- bare Si(001)-2×1 in a supercell containing four dimers, reaction SiH2Cl2(g) → SiHCl2* + H* (dissociative adsorption) at the two atoms of one dimer (bare Si and bare Si), surface supercell of 1.18 nm²: rev-vdW-DF2//r2SCAN+rVV10 (remark: not checked against measurements) pre-reaction adsorption energy, negative when bound -0.43 eV, ΔE_rxn from the separated reactants to the product -2.27 eV